{"compound": "hydroxylated m-ZrO2(-111) at a bridging OH coverage of 4.5 nm⁻²", "system": "surface Zr atom (bonded to 6 O, and to C of the adsorbate; 1.8 Å below the adsorbate-free surface's top heavy atom) beside reacted CF2 (split into CHFO (with OH from the slab, on Zr) and F (on Zr)), areal coverage of 0.75 per square nanometer", "method": "PBEsol ΔSCF on r²SCAN+rVV10 geometries", "remark": "its lab check passed, but had no case like this; other products may be lower; less sure for a transition metal in a compound", "core-level Zr 3d5/2 binding-energy shift (relative to the substrate's own line) [eV]": -0.02}